Fr2Rb2CuO2 (C2/m); r2SCAN+rVV10; imaginary dielectric function ε2 (interband only) at 0.5 eV: 7.6; imaginary dielectric function ε2 (interband only) at 0.75 eV: 1.8; imaginary dielectric function ε2 (interband only) at 1 eV: 4.4; imaginary dielectric function ε2 (interband only) at 1.25 eV: 2.1; imaginary dielectric function ε2 (interband only) at 1.5 eV: 1.2; imaginary dielectric function ε2 (interband only) at 2 eV: 0.89
AlFeMn2 (No. 47); r²SCAN; imaginary dielectric function ε2 (interband only) at 0.5 eV: 78; imaginary dielectric function ε2 (interband only) at 0.75 eV: 54; imaginary dielectric function ε2 (interband only) at 1 eV: 39; imaginary dielectric function ε2 (interband only) at 1.25 eV: 36; imaginary dielectric function ε2 (interband only) at 1.5 eV: 35; imaginary dielectric function ε2 (interband only) at 2 eV: 22
GaZn8Ag2 (No. 12); r²SCAN; imaginary dielectric function ε2 (interband only) at 0.5 eV: 125; imaginary dielectric function ε2 (interband only) at 0.75 eV: 67; imaginary dielectric function ε2 (interband only) at 1 eV: 48; imaginary dielectric function ε2 (interband only) at 1.25 eV: 35; imaginary dielectric function ε2 (interband only) at 1.5 eV: 27; imaginary dielectric function ε2 (interband only) at 2 eV: 17
MgY2Se (No. 166); r2SCAN+rVV10; imaginary dielectric function ε2 (interband only) at 3 eV: 8.2; imaginary dielectric function ε2 (interband only) at 5 eV: 5.3
Bi3InPd4Ba2 (No. 115); r2SCAN+rVV10; imaginary dielectric function ε2 (interband only) at 0.5 eV: 71; imaginary dielectric function ε2 (interband only) at 0.75 eV: 40; imaginary dielectric function ε2 (interband only) at 1 eV: 21; imaginary dielectric function ε2 (interband only) at 1.25 eV: 22; imaginary dielectric function ε2 (interband only) at 1.5 eV: 18; imaginary dielectric function ε2 (interband only) at 2 eV: 8.1
LaCu6P2 (P4/mmm); r²SCAN; imaginary dielectric function ε2 (interband only) at 3 eV: 11; imaginary dielectric function ε2 (interband only) at 5 eV: 6.8
BiZn3Ba3 (No. 176); r²SCAN; imaginary dielectric function ε2 (interband only) at 3 eV: 9.1; imaginary dielectric function ε2 (interband only) at 5 eV: 4.7
Hg3Li (No. 194); r²SCAN; imaginary dielectric function ε2 (interband only) at 3 eV: 8.1; imaginary dielectric function ε2 (interband only) at 5 eV: 2.2